Crystal & Space group & Case & Theory & Remark & Work function [eV] \\
\hline
magnesium rhodium silicide MgRhSi2 & Cmcm, No. 63 & (010)-oriented surface, 17.9 Å slab & r²SCAN+D3(BJ)-ATM & - & 3.55 \\
(110) full-Heusler Ni2SnTi surface & - & 4.3 Å slab & PBEsol & - & 4.53 \\
(100) OPrSbZn surface & P4/nmm, No. 129 & 6.1 Å slab & PBEsol & - & 3.18 \\
La6GeSe5 & C2/m & (010) surface, 12.8 Å film & r²SCAN+SOC & - & 2.35 \\
ZrAuAl2 & - & (001) film, about 13 Å thick (on the ordered crystal's own axes), with Ga for the outermost Al & r2SCAN & - & 4.49 \\
magnesium indium arsenide MgIn2As2 & - & (10-10) thin film, ≈10-Å-thick layer with the outermost In substituted by Al, indices in the ordered crystal's lattice basis & WC & - & 4.68 \\
intermetallic MgRu2Al3 & - & (110) thin film, ≈9-Å-thick layer with the outermost Al substituted by In, indices in the ordered crystal's lattice basis & r2SCAN & - & 4.30 \\
(100) intermetallic CaAu2GaAl surface & P4/nmm, No. 129 & 8.6 Å slab & r2SCAN & - & 4.03 \\
(11-20) intermetallic Pd3Ni4 surface & R3m, No. 160 & 3.9 Å slab & r2SCAN & - & 4.51 \\
(100) intermetallic BaPtPdIn2 surface & P4/nmm, No. 129 & 9.5 Å slab & HSE06 & doubtful: the cells may differ in a second way, such as a distortion that only some of them made, so their differences needn't come from the stated change & 3.32 \\
tungsten titanium vanadium carbide WTi2VC4 & - & (11-20) thin film, thickness ≈ 8 Å, Hf substituted for the outermost Ti & r2SCAN & - & 3.76 \\
(10-10) intermetallic Y2FeCo3 surface & P63/mmc, No. 194 & 8.8 Å slab & HSE06 & doubtful: the cells may be in different spin or electronic states, so their differences needn't come from the stated change & 2.84 \\